First-principles data

- the gas-phase ligand exchange SiHCl3 + Al(CH3)3 → SiHCl2CH3 + Al(CH3)2Cl: PW6B95-D3(BJ)//ωB97X-D3(BJ) (remark: not checked against measurements) ΔH_rxn at 298 K -93.6 kJ mol⁻¹
- the gas-phase ligand exchange Al(CH3)3 + BH3 → AlH(CH3)2 + BH2CH3: CCSD(T)//ωB97X-D3(BJ) (remark: not checked against measurements) ΔH_rxn at 298 K -8.9 kJ mol⁻¹